Simulation summary

Calculations on the gas-phase ligand exchange Co(tmeda)Cl2 + AlH(CH3)2 → CoH(tmeda)Cl + Al(CH3)2Cl (tmeda: tetramethylethylenediamine) with ωB97X-D3(BJ) yield a length of the reacting Co–Cl bond in the first reactant of 2.21 Å, a Mayer bond order in reactant 1 of the Co–Cl bond involved in the reaction of 0.85, a q(Co) (Hirshfeld, reactant 1) of 0.26 e, an internuclear distance of the reacting Al–H bond in the second reactant of 1.59 Å, a Mayer's bond order for the reacting aluminum-hydrogen bond in the second-listed reactant of 0.94 and an Al Hirshfeld charge (reactant 2) of 0.55 e.